Calculated properties

compound  space group  system  theory  remark  result
ferroelectric LiNbO3  R3c, No. 161  Cl interstitial  HSE06 hybrid DFT  a lower state may be missing; the guest may have taken a host atom's site; an unsure finite-size correction; the host's gap is unsure; this method missed its lab check  ε(5+/3+) − E_v 1.58 eV; E_c − ε(5+/3+) 3.55 eV
amorphous In-Ga-Zn-O (In:Ga:Zn = 3:1:1)  -  In atom (bonded to 6 O at 2.13 to 2.24 Å), defect-free, quenched sample 8  r2SCAN with semicore states  such values missed their lab check, which had only other elements; a learned potential made the glass  indium-115 quadrupolar coupling C_Q 175 MHz
cleavage of CH3 from Si(CH3)3(OC(CH3)(CHC(CH3)(O))) to form Si(CH3)2(OC(CH3)(CHC(CH3)(O))) on Pt(111) (reactant and both products adsorbed)  -  -  harmonic transition-state theory on rev-vdW-DF2  this method missed its lab check on barriers  log10(k_f/s⁻¹) at 200 °C 0.0; log10(k_f/s⁻¹) at 300 °C 1.9; log10(k_f/s⁻¹) at 400 °C 3.3; log10 of the backward rate constant in site⁻¹ s⁻¹ at 300 °C and unit coverages -7.4; log10 γ at 300 °C, γ = reaction probability per gas-surface collision -2.6
Si-terminated TaSi2(10-12) surface with one Si atom at 1.9 Å depth replaced by Ir  -  -  rev-vdW-DF2  -  z(Ir) − z(top atoms of clean surface) -1.85 Å; off-centre displacement of the iridium atom 0.10 Å; distance from the iridium atom to its nearest silicon neighbor 2.52 Å; distance from the iridium atom to its nearest tantalum neighbor 2.62 Å; QTAIM charge of Ir -1.30 e; maximum relaxation distance of any host atom 0.17 Å
α-cristobalite SiO2(101) surface with 4.9 single silanol groups per nm²  -  band of the rock of CH3 bonded to Si (the highest in wavenumber of 3 such; 3 modes per cell) at the reacting site before the step O-SiMe3* + AlMe3 → O-AlMe2* + SiMe4 (earlier: SiMe3(NMe2) binds at O-H and loses NMe2 as HNMe2), 1.6 nm² cell  r2SCAN+rVV10  -  portion of the band attributable to the stated motion 68 %
surface-fluorinated α-Al2O3(0001), 10.2 F nm⁻²  -  ligand transfer F* + SiBr4 → Br* + SiFBr3, which hands Br to a top Al atom (originally bonded to 2 O and 2 F), 1.37 nm² cell  transition-state theory on r2SCAN+rVV10  this method missed its lab check on barriers; the starting site has a lower form  common logarithm of the reaction frequency per free site in s⁻¹ at 150 °C, gas supplied at 1 Torr -2.4; common logarithm of the reaction frequency per free site in s⁻¹ at 250 °C, gas supplied at 1 Torr -1.9; common logarithm of the reaction frequency per free site in s⁻¹ at 350 °C, gas supplied at 1 Torr -1.6; log10 of the rate constant (s⁻¹) from the adsorbed state at 150 °C 5.5; log10 of the rate constant (s⁻¹) from the adsorbed state at 250 °C 6.8; log10 of the rate constant (s⁻¹) from the adsorbed state at 350 °C 7.6
hydroxylated monoclinic HfO2(001), with 7.6 bridging OH per nm²  -  surface O atom (bonded to H and 2 Hf; donating an H bond to O; 0.3 Å below the adsorbate-free surface's top heavy atom) beside the adsorbed product of the step O-H* + O-HfCl3* → (O)2HfCl2* + HCl (earlier: HfCl4 binds at O-H and loses Cl as HCl), coverage 0.95 per nm²  r2SCAN on r2SCAN+rVV10 geometries  the product may have lower forms  ground-state Bader charge of O -1.30 e; Bader atomic charge q(O) in the core-hole final state, hole charge counted -0.80 e
CoCp(CO)2 adsorbed on Si(111), with one Cl on each top Si atom  -  coverage 0.87 per nm², intact  r2SCAN+rVV10  -  closest nonbonded contact between adsorbate H and surface Cl 2.95 Å; largest C-C bond length change, adsorbed minus free molecule -0.037 Å; largest Co-C bond length change, adsorbed minus free molecule 0.037 Å
anatase (TiO2)  -  Ni on the Ti site, charge +1, spin 1/2, about Cs symmetry, nucleus: O with 3 Ti at 1.92 to 2.00 Å, 2.74 Å from the atom with the most spin, mean of 2 alike  PBEsol on HSE06 geometries  a lower, rearranged state exists  isotropic hyperfine parameter a for ¹⁷O -5.57 MHz; A_dip(¹⁷O) (A∥ = A_iso + 2A_dip) -8.26 MHz; oxygen-17 quadrupole coupling constant (QCC) -1.04 MHz; site spin magnetisation (Voronoi-cell integration) 0.052 electrons
the reaction Sc(Me-amd)Cp2* → Sc(Me-amd)(Cp)* + (Cp)* on Al/Sc-terminated Al3Sc(111) precovered with 6.9 H per nm²  -  2.03 nm² cell, Me-amd: N,N'-dimethylacetamidinate  optB88-vdW//rev-vdW-DF2  the same calculation in rev-vdW-DF2 missed its lab check on clean surfaces' barriers; the search may have missed a lower arrangement of the layer; the barrier may be far too high, as the top wasn't joined to the reactant; any barrier to entering the layer is left out; no saddle, as the path falls straight to the products  E_max(proposed path) − E(gas-phase reactant) -0.41 eV
gas-phase ion-pair formation e⁻ + Co(vtms)(CO)(NO) → Co(CO)(NO)⁻ + SiMe3(vinyl)⁺ + e⁻  -  vtms: vinyltrimethylsilane  B2GP-PLYP-D3(BJ)//ωB97X-D3(BJ)  not checked against measurements  thermochemical threshold E_th(0 K) 9.32 eV
TS2 for aqueous Si–O hydrolysis of Si(OSiH3)2(OH)-OH (SiO2 cluster model) by H2O  -  3 further explicit waters, in pure water, associative path; at this point: 2 H transfers  ωB97M-V/SMD//B3LYP-D4  -  Si(central)–O(leaving) Wiberg index 0.65; net atomic charge of the silicon centre from intrinsic atomic orbitals 1.86 e; IAO partial charge of the leaving oxygen atom -0.88 e
AlN  -  Si on the Al site neighboring a missing Al atom, charge +1, spin 3/2, about C1 symmetry, nucleus: N with 3 Al at 1.87 to 1.89 Å, with the most spin  PBEsol on HSE06 geometries  the ground state is unsure  ¹⁴N isotropic hyperfine coupling constant 6.84 MHz; axial part b of the ¹⁴N hyperfine interaction (A∥ = a_iso + 2b) 10.7 MHz; ¹⁴N NQCC 4.76 MHz; site spin magnetisation (Voronoi-cell integration) 0.730 electrons
wurtzite ZnO(0001) slab between two CoAl(110) contacts held at equal potential  -  8 cation planes thick, CsCl-type CoAl strained to fit the film, single domain  spin-polarized r2SCAN+rVV10 on geometries relaxed without spin  the same calculation in r2SCAN+rVV10 missed its lab check; an interface reacted; carriers spilled into the film in r2SCAN+rVV10, so barriers and fields reflect a pinned band edge, not the interface; includes any change in the interface's bonding  electron barrier with polarization pointing away from the electrode minus that with it pointing toward the electrode -1.14 eV
Ge  -  substitutional B dopant neighboring a substitutional N dopant, at the measured lattice, charge 0, C3v symmetry, local vibrational mode: the 2nd highest of 3, 2-fold degenerate  RPBE  -  vibrational wavenumber in the harmonic approximation using a cell with 64 sites and a single k point 538 cm^-1
surface reaction H2(ad) → 2 H(ad) on Mo(110) with coadsorbed CH2CHCHCH2 (1.8 nm⁻²)  -  1.12 nm² cell  RPBE//rev-vdW-DF2  not checked against measurements; the layer has a lower arrangement that the search missed  reaction energy with each species adsorbed separately -1.02 eV
a free-standing (111) film of 6 cation layers cut from polar orthorhombic (Pca21) HfO2  -  polar axis c, with 1 × (OH⁻ added on the positive face and H⁺ added on the negative face), doped with 2 Y for Hf and 1 O vacancy per 45 Å² cell, dopants in the outermost cation layer at the polarization's positive face  r2SCAN+rVV10  this method missed its lab check; includes a lasting rearrangement of the host  segregation energy of Y dopants from mid-film sites (negative if energetically favourable) -1.314 eV per Y
H2O2 adsorbed on the Ir(111) surface with 3.1 preadsorbed acetylacetonate ligands per nm²  -  1.61 nm² cell, acac: acetylacetonate  RPBE//rev-vdW-DF2  the same calculation in rev-vdW-DF2 missed its lab check on clean surfaces; the layer has a lower arrangement that the search missed; the search may have missed a lower arrangement of the layer  energy of adsorption (negative = exothermic) 0.05 eV
amorphous In-Zn-O with In:Zn = 1:5  -  O atom (neighbours Zn at 1.95 Å (which has 4 O), Zn at 1.96 Å (4 O), Zn at 2.17 Å (5 O), In at 2.18 Å (6 O); 3.18 Å from the defect) at an O vacancy holding one H (charge +1; as H on metal; the missing O was bonded to 4 Zn; nearest metals Zn at 1.9 Å, Zn at 2.0 Å, Zn at 2.1 Å, Zn at 3.1 Å and Zn at 3.1 Å)  r2SCAN meta-GGA  not checked against measurements; a learned potential made the glass; without the cell's charged background, about 0.2 eV higher per unit of positive charge; with the core hole its sign may differ  initial-state oxygen 1s core-electron binding energy minus its mean value in the film without defects -0.57 eV; initial-state ΔBE(O 1s) vs. the same atom without the defect -0.47 eV
amorphous InGaZnO4 quenched at 270 K/ps  -  Zn atom (bonded to 4 O; 3.61 Å from the defect) at an O vacancy with one H 3.5 Å away (charge -1; as H on metal; the missing O was bonded to 1 In and 3 Zn; the metals nearest to the vacant site are In at 1.6 Å, In at 1.8 Å, Zn at 2.0 Å, Zn at 3.6 Å and In at 3.9 Å)  r2SCAN meta-GGA  not checked against measurements; a learned potential made the glass; metals trap two of the electrons, and in HSE06 such forms are almost never as stable as charge +1; includes a lasting rearrangement of the glass; without the cell's charged background, about 0.2 eV higher per unit of positive charge; with the core hole its sign may differ  initial-state zinc 1s core-electron binding energy minus its mean value in the film without defects -0.39 eV; initial-state ΔBE(Zn 1s) vs. the same atom without the defect -0.34 eV
H interstitial in 1:1:1 (In:Ga:Mg) amorphous In-Ga-Mg oxide  -  mean over samples  r2SCAN meta-GGA  a learned potential made the glass; not checked against measurements; the RPA puts such levels lower in energy  conduction band minimum minus the (+1/-1) transition level from the lowest formation energy over sites in each charge state (only the hydride included for -1) -0.72 eV; energy separation E_C − E_T for the +1/-1 transition between the lowest-energy sites of the two charge states -0.36 eV
aqueous-phase scission by HF of the phosphorus–oxygen bond in PO(OH)2-OSi(OH)3 (a cluster representing phosphorus-doped silica glass)  -  3 further explicit waters, etchant at 1 mol/L, associative path  ωB97M-V/SMD//B3LYP-D4  this method missed its lab check  activation free energy at 25 °C (largest rise from the reactants or any earlier minimum) 119.3 kJ mol⁻¹; common logarithm of the transition-state theory (TST) rate per bond per second in 1 molar etchant at 25 °C -8.1
gas-phase formation of Hf(OH)2F2 and HF from Hf(OH)F3 and H2O by protonolysis  -  -  ωB97M-V//ωB97X-D3(BJ)  this method missed its lab check on transition metals' reaction enthalpies  Δ_rH(298 K) 44.7 kJ mol⁻¹; reaction Gibbs energy Δ_rG at 100 °C and 1 bar 43.4 kJ mol⁻¹; reaction Gibbs energy Δ_rG at 200 °C and 1 bar 42.7 kJ mol⁻¹; reaction Gibbs energy Δ_rG at 300 °C and 1 bar 41.8 kJ mol⁻¹; reaction Gibbs energy Δ_rG at 400 °C and 1 bar 40.8 kJ mol⁻¹
gaseous LaCl3(PMe3)  -  name: trichloro(trimethylphosphine)lanthanum  B2GP-PLYP-D3(BJ)//ωB97X-D3(BJ)  not checked against measurements  IE_v 9.62 eV; first adiabatic ionization energy 8.28 eV; EA_vert 0.22 eV; EA_adiab 0.70 eV; anion VDE 1.16 eV
reaction of NH2OH, via its O atom, with the SnO2 cluster model Sn(OH)3-OSn(OH)3 that breaks the Sn–O bond in aqueous solution  -  3 further explicit waters, etchant at 1 mol/L, a path on which the metal first binds the new group  ωB97M-V/SMD//B3LYP-D4  this method missed its lab check; includes the metal's uptake of water; the metal may hold too few waters; forms with a further bridge, which can be much lower, were left out  ΔG_TS1 referenced to the separate reactants (Sn–O bond making and H transfer, T = 25 °C) -79.5 kJ mol⁻¹; ΔG of the intermediate vs. separated reactants (bond intact, new ligand other than H2O on the metal, 25 °C) -109.4 kJ mol⁻¹; Gibbs free energy change ΔG on going from the separated reactants to the second TS (Sn–O scission) at 25 °C -67.5 kJ mol⁻¹; relative Gibbs energy of the post-reaction complex (25 °C, separated reactants as zero) -69.4 kJ mol⁻¹
surface dissociation step HfH(NH2)Cl2* + * → HfH(NH2)Cl* + Cl* on Hf/N-terminated HfN(100)  -  -  rev-vdW-DF2  this method missed its lab check  transition-state energy relative to the adsorbed reactant 0.93 eV
Ti2AlN  P63/mmc, No. 194  vacancy-mediated Sb diffusion, on Al's site, paired with a vacancy of Al  RPBE on r2SCAN geometries  not checked against measurements; activation energies built on it missed their lab check  migration energy in the (001) plane 0.75 eV; peak energy of the highest impurity–vacancy exchange step, measured from the most strongly bound impurity–vacancy pair 0.49 eV
Zn4SeS3  P-43m  interstitial Ta, an ordered alloy  r2SCAN with HSE06 band edges  a lower state may be missing; spin-orbit coupling matters here, and is left out; less sure for a partly filled d or f shell; the host's gap may be too narrow  ε(2+/1+) − E_v 2.06 eV; E_c − ε(2+/1+) 0.97 eV; ε(1+/1-) − E_v 2.48 eV; E_c − ε(1+/1-) 0.56 eV
SnCl2 + CH3 → SnCl + CH3Cl (abstraction, gas phase)  -  -  ωB97X-D3(BJ)  -  length of the reacting Sn–Cl bond in the first reactant 2.35 Å; Mayer bond order of the reacting Sn-Cl bond in the first reactant 1.01; atomic charge of Sn in the first reactant from Hirshfeld population analysis 0.49 e
a free-standing (011) film of 16 cation layers cut from polar orthorhombic (Pca21) Hf0.5Zr0.5O2  -  polar axis c, Hf and Zr in alternate planes, bare  LDA on r2SCAN+rVV10 geometries  not checked against measurements; unsure, as the film's gap is nearly or fully closed in r2SCAN+rVV10; it may have no barrier to the lower form; only metastable  ΔE_vac (P+ surface minus P− surface) -3.94 eV
rhombohedral LaAlO3  R-3c  N on O's site next to interstitial H, charge 0, C1 symmetry, local vibrational mode: the highest of 2, mainly a stretch of N-H  RPBE at r2SCAN's lattice  -  vibrational frequency in the harmonic approximation 3457 cm^-1
orthorhombic SrBi2Ta2O9  Cmc21, No. 36  Ca on the Bi site  r2SCAN with HSE06 band edges  the host's gap is unsure; the carriers probably lie mostly on the host's atoms; this method missed its lab check  ε(1+/1-) − E_v 0.87 eV; E_c − ε(1+/1-) 2.90 eV